Simulation summary

amorphous Si₂N₂O terminated with 1.7 NH₂, 3.4 OH and 3.4 NH groups per nm², etch step (*N)(*O)2Si(NH2) + HF(g) + H2O(g) → (*N)(*O)SiF(NH2) + *OH + H2O(g) (HF breaking the Si-O back bond, with H2O as the proton's relay), at the Si atom initially bonded to two O (1.63, 1.64 Å) and two N (1.71, 1.72 Å), 1.63 Å bond cleaved, 1.18 nm² surface cell; RPBE//r2SCAN+rVV10 (remark: not checked against measurements; a better way to the gas may need less; its edge-sharing tetrahedra may be unusually reactive; one patch of a glass that a learned potential made; one site of one small amorphous model; the surface is metastable, as it has a lower form); energy required to desorb the volatile reaction product: 0.38 eV
wurtzite GaN, interstitial N complexed with a P-on-N substitution, charge 0, Cs symmetry, local vibrational mode: the 2nd highest of 4; r2SCAN meta-GGA; vibrational frequency in the harmonic approximation: 802 cm^-1; harmonic frequency ω with nitrogen-15 substituted for the defect's nitrogen-14 atom: 788 cm^-1
NiSi₂ (space group Fm-3m), Al randomly substituted for Si, 9% of Si sites, equivalent to 5.8 per 100 total lattice sites; r2SCAN on PBEsol geometries; estimated relative weight of Ni states in the Fermi-level PDOS: 67 %; estimated relative weight of Si states in the Fermi-level PDOS: 32 %; estimated relative weight of Al states in the Fermi-level PDOS: 1 %
OH-terminated amorphous SiO₂ (4.1 OH nm⁻²), band of the symmetric C-H stretch of CH2 bonded to two C (mixed with the symmetric C-H stretch of CH3 bonded to C; one mode per cell) at the reacting site before the step O-H* + O-Si(nPr)Cl2* → (O)2Si(nPr)Cl* + HCl (earlier: Si(nPr)Cl3 binds at O-H and loses Cl as HCl), cell area 1.5 nm²; GGA-PBEsol (remark: one small patch, and a learned potential made the glass); ⟨d⟩ of the stretching bonds: 1.107 angstrom
In single atom on pristine InSe monolayer, free-standing, at the energy maximum along the penetration reaction coordinate; r2SCAN+rVV10; E_def of the sheet: 4.37 eV
the reaction Rh(hfac)* + O* → Rh(CF3C(O)CC(CF3)O)* + OH* on Rh(100), hfac: hexafluoroacetylacetonate; harmonic transition-state theory on rev-vdW-DF2 (remark: this method missed its lab check on barriers; a bond is so stretched that an adsorbate may be little more than its pieces; a ligand is bound by another atom than usual; the barrier may be too low, as DFT didn't follow the whole path); log10 of the backward rate constant in site⁻¹ s⁻¹ at 300 °C and unit coverages: 1.4
hydroxylated anatase TiO₂(001) surface (4.7 terminal OH/nm²), surface O atom (bonded to H and Ti, and to Ti of the adsorbate; donating an H bond to O; 0.1 Å above the adsorbate-free surface's top heavy atom) beside the adsorbed product of the step O-TiI3* + H2O → O-TiI2(OH)* + HI (earlier: TiI4 binds at O-H and loses I as HI), adsorbate coverage of 0.78 per nm²; r2SCAN+rVV10 (remark: the real surface's full reconstruction is left out; the product may have lower forms); bond length d(O-H): 0.99 angstrom; bond length d(O-Ti): 2.03 angstrom; O(surface)-Ti(adsorbate) bond distance: 1.94 angstrom; d(H···O) of the donated H-bond: 1.64 angstrom
WSi2 (space group I4/mmm), Ir migration by the interstitial mechanism; optB86b-vdW on r2SCAN geometries (remark: not checked against measurements; may not be converged with the cell's size); highest saddle-point energy along the Ir diffusion path relative to bulk Ir: 7.57 eV
O vacancy with added 2 F near the interface of SiO2 on Si0.75Ge0.25(001) strained to Si, 0.3 Å deep in Si₀.₇₅Ge₀.₂₅, measured from interface 1; HSE06 hybrid DFT (remark: one site in one model); spin-only total magnetic moment of the supercell, charge state +2: 0.00 μ_B
YCoGe₂ (space group Cmcm), (010)-oriented single crystal, current in the (010) plane at 90° to [001], completely diffuse boundary scattering at the surfaces; r2SCAN + a Boltzmann size-effect model (remark: not checked against measurements; its bulk resistivity comes from a calculation that missed its lab check); 295 K resistivity of a 5 nm-thick film: 23.9 μΩ cm; 295 K resistivity of a 10 nm-thick film: 20.5 μΩ cm; 295 K resistivity of a 20 nm-thick film: 18.7 μΩ cm
amorphous HfO2 and amorphous SiO2 between TiN(001) electrodes with 1.7 more O per nm², added Cl atom (bonded to 2 Hf at 2.35 to 2.51 Å and 1 Ti at 2.69 Å; 2.4 Å into the amorphous HfO2 from the electrode's outer plane) at Cl on O's site (2.4 Å into the amorphous HfO2 from the electrode's outer plane) in a stack; r2SCAN ΔSCF (remark: atoms' shifts narrowly missed their lab check; one small model of the interface; the stack has a lower, rebuilt form; includes a wider rearrangement of the stack; the oxide's binding energies are probably too high); Cl 2p3/2 BE (vs. EF, calibrated to one measured line): 200.61 eV
gas-phase reaction HfCpCl3 + B(OH)(OSiH3)2 → Hf(OB(OSiH3)2)Cl3 + CpH, second reactant: a molecular model of boron's hydroxyl; surface modeled: silica; r2SCAN-D4//ωB97X-D3(BJ) (remark: not checked against measurements; the new group bends back onto the metal, which a surface may not allow); enthalpy of reaction at 298 K: 13.3 kJ/mol